Calculated properties

| Crystal | Space group | Case | Theory | Remark | Result |
|---|---|---|---|---|---|
| HfRuGa5 | P4/mmm | - | HSE06 | - | average DOS within approximately ±0.4 eV of the Fermi level 0.287 states/eV per atom |
| (110) RuNi4Ga5 surface | P4/mmm | 8.3 Å thick | r2SCAN-L | doubtful: it includes the strain energy of another functional's geometry | γ_surf 1.1 J/m^2 |
| HfTa2Co4Ge2Si2 | Immm | - | PBEsol | - | calculated VBM–CBM gap 0.0 eV |
| Zr4Co7Ge6 | Im-3m | In substituting for Zr, 1 in 8 | r²SCAN | - | average DOS within approximately ±0.4 eV of the Fermi level 0.514 states/eV per atom |
| SrAu4ZnIn | I-4m2 | (100) surface, 10.6 Å film | HISS | - | calculated VBM–CBM gap 0.0 eV |
| (11-20) La2AsBi surface | R-3m | 8.9 Å thick | r2SCAN+SOC | doubtful: it includes the strain energy of another functional's geometry | γ_surf 1.0 J/m^2 |
| (10-10) MnAl5 surface | P-62m | 12.1 Å thick | PBEsol | - | work function φ 3.8 eV |
| Au5Cu3Sn8 | P3m1 | Al_Sn defect (site 6 of 8), 1 of 24 replaced | HSE06 | - | average DOS within approximately ±0.4 eV of the Fermi level 0.292 states/eV per atom |
| In3Ga3STe5 | Cm | two-dimensional crystal, 1 ML | SOGGA | doubtful | ionization energy 5.1 eV |
| (001) Y2Ta2C3 surface | C2/m | 5.4 Å thick | r²SCAN | - | γ_surf 2.0 J/m^2 |
| 3R-ScCuO2 | - | Cd_Cu defect, 1 of 7 replaced | HSE06 | - | calculated highest occupied to lowest unoccupied eigenvalue gap 0.000 eV |
| (110) TaNbMoMn surface | F-43m | 8.8 Å thick | HSE06 | - | average DOS within approximately ±0.2 eV of the Fermi level 0.554 states/eV per atom |
| Hf2MnCo3 | P63/mmc | Nb_Hf defect, 1 of 12 replaced | PBEsol | not the ground state | energy of substitution 0.5 eV |
| (11-20) Li4SrAs2 surface | R-3m | 8.7 Å thick | mBEEF | - | electron affinity (EA) 2.4 eV |
| Au4Cu3 | I4/mmm | - | PET-OMat-S (machine-learned potential) | - | polycrystalline shear modulus in the Voigt-Reuss-Hill approximation 21.06 GPa; isotropic Young's modulus in the Voigt–Reuss–Hill (VRH) scheme 60.06 GPa; elastic stiffness constant C11 141.8 GPa; elastic stiffness constant C12 127.7 GPa; elastic stiffness constant C13 133.5 GPa; elastic stiffness constant C33 144.8 GPa |
| TaNiGa | P-62m | - | PBEsol | - | min. optical phonon freq. at Γ (imag. as negative) 75.38 cm^-1 |